DFT results

the second intermediate in the aqueous cleavage of the Si-N bond of Si(NH2)2F-NHSiH3 (a cluster model of silicon nitride) by water (helped by F⁻) (3 further explicit waters, etchant at 1 mol/L, associative path; at this point: adduct) was studied in ωB97M-V/SMD//B3LYP-D4, where its Wiberg bond index (WBI) for the Si-N bond to the departing group equals 0.74, its net atomic charge of the silicon centre from intrinsic atomic orbitals equals 1.80 e, its q<sub>IAO</sub>(leaving N) equals -1.19 e and its WBI(Si–O, new bond) equals 0.74.

Within ωB97M-V/SMD//B3LYP-D4, the second activated complex in the rupture of the Si–N bond of Si(OH)<sub>3</sub>–NHSiH<sub>3</sub> (a cluster mimicking silicon nitride) by NH<sub>2</sub>O⁻ in aqueous medium (3 further explicit waters, etchant at 1 mol/L, associative path; at this point: H transfer) is found to have a Wiberg bond index (WBI) for the Si-N bond to the departing group of 0.48, a net atomic charge of the silicon centre from intrinsic atomic orbitals of 1.83 e and a q<sub>IAO</sub>(leaving N) of -1.05 e.

Within ωB97M-V/SMD//B3LYP-D4, the fifth transition state in the aqueous cleavage of the Si-N bond of Si(CH3)(NH2)2-NHSiH3 (a cluster model of SiCN) by H3PO4 (3 further explicit waters, etchant at 1 mol/L, associative path; at this point: Si-N breaks) is found to have a Wiberg bond index (WBI) for the Si-N bond to the departing group of 0.08, a net atomic charge of the silicon centre from intrinsic atomic orbitals of 1.74 e and a q<sub>IAO</sub>(leaving N) of -1.02 e.

the first intermediate in the aqueous cleavage of the Si-N bond of Si(NHSiH3)(NH2)2-NHSiH3 (a cluster model of silicon nitride) by F⁻ (3 further explicit waters, etchant at 1 mol/L, associative path; at this point: adduct) was studied in ωB97M-V/SMD//B3LYP-D4, where its Wiberg bond index (WBI) for the Si-N bond to the departing group equals 0.72, its net atomic charge of the silicon centre from intrinsic atomic orbitals equals 1.73 e, its q<sub>IAO</sub>(leaving N) equals -1.18 e and its WBI(Si–F, new bond) equals 0.37.

the second intermediate in the aqueous cleavage of the Si-N bond of SiF3-NHSiH3 (a cluster model of silicon nitride) by water (helped by H3PO4) (3 further explicit waters, etchant at 1 mol/L, associative path; at this point: adduct) was studied in ωB97M-V/SMD//B3LYP-D4, where its Wiberg bond index (WBI) for the Si-N bond to the departing group equals 0.47, its net atomic charge of the silicon centre from intrinsic atomic orbitals equals 2.02 e, its q<sub>IAO</sub>(leaving N) equals -0.95 e and its WBI(Si–O, new bond) equals 0.64.

the third transition state in the aqueous cleavage of the Si-N bond of Si(OH)3-NH2 (a cluster model of silicon nitride) by acid hydrolysis with H3O⁺ (4 further explicit waters, etchant at 1 mol/L, associative path; at this point: Si-N breaks) was studied in ωB97M-V/SMD//B3LYP-D4, where its Wiberg bond index (WBI) for the Si-N bond to the departing group equals 0.17, its net atomic charge of the silicon centre from intrinsic atomic orbitals equals 1.92 e and its q<sub>IAO</sub>(leaving N) equals -0.83 e.

the third transition state in the aqueous cleavage of the Si-N bond of Si(NH2)2F-NHSiH3 (a cluster model of silicon nitride) by acid hydrolysis with H3O⁺ (4 further explicit waters, etchant at 1 mol/L, associative path; at this point: H transfer) was studied in ωB97M-V/SMD//B3LYP-D4, where its Wiberg bond index (WBI) for the Si-N bond to the departing group equals 0.61, its net atomic charge of the silicon centre from intrinsic atomic orbitals equals 1.82 e and its q<sub>IAO</sub>(leaving N) equals -1.09 e.

Within ωB97M-V/SMD//B3LYP-D4, the first intermediate in the aqueous cleavage of the Si-N bond of Si(NH2)3-NHSi(NH2)3 (a cluster model of silicon nitride) by acid hydrolysis with H3O⁺ (3 further explicit waters, etchant at 1 mol/L, associative path; at this point: adduct) is found to have a Wiberg bond index (WBI) for the Si-N bond to the departing group of 0.74, a net atomic charge of the silicon centre from intrinsic atomic orbitals of 1.71 e, a q<sub>IAO</sub>(leaving N) of -1.19 e and a WBI(Si–O, new bond) of 0.42.

the intermediate in the aqueous cleavage of the Si-N bond of Si(OH)3-NHSiH3 (a cluster model of silicon nitride) by two HF (3 further explicit waters, etchant at 1 mol/L, its parts already together, associative path; at this point: adduct) was studied in ωB97M-V/SMD//B3LYP-D4, where its Wiberg bond index (WBI) for the Si-N bond to the departing group equals 0.40, its net atomic charge of the silicon centre from intrinsic atomic orbitals equals 1.90 e, its q<sub>IAO</sub>(leaving N) equals -0.94 e and its WBI(Si–F, new bond) equals 0.52.

the fifth transition state in the aqueous cleavage of the Si-N bond of Si(NH2)2F-NHSiH3 (a cluster model of silicon nitride) by HF with acetic acid (3 further explicit waters, etchant at 1 mol/L, its parts already together, associative path; at this point: H transfer) was studied in ωB97M-V/SMD//B3LYP-D4, where its Wiberg bond index (WBI) for the Si-N bond to the departing group equals 0.56, its net atomic charge of the silicon centre from intrinsic atomic orbitals equals 1.84 e and its q<sub>IAO</sub>(leaving N) equals -1.10 e.

the second intermediate in the aqueous cleavage of the Si-N bond of Si(NH2)2(OH)-NHSiH3 (a cluster model of silicon nitride) by NH2OH (by its O) (3 further explicit waters, etchant at 1 mol/L, associative path; at this point: adduct) was studied in ωB97M-V/SMD//B3LYP-D4, where its Wiberg bond index (WBI) for the Si-N bond to the departing group equals 0.76, its net atomic charge of the silicon centre from intrinsic atomic orbitals equals 1.76 e and its q<sub>IAO</sub>(leaving N) equals -1.18 e.

the first transition state in the aqueous cleavage of the Si-N bond of Si(NH2)2(OH)-NHSiH3 (a cluster model of silicon nitride) by water (helped by H2SO4) (3 further explicit waters, etchant at 1 mol/L, its parts already together, associative path; at this point: Si-O forms) was studied in ωB97M-V/SMD//B3LYP-D4, where its Wiberg bond index (WBI) for the Si-N bond to the departing group equals 0.89, its net atomic charge of the silicon centre from intrinsic atomic orbitals equals 1.82 e, its q<sub>IAO</sub>(leaving N) equals -1.18 e and its Si-O WBO (bond being formed) equals 0.15.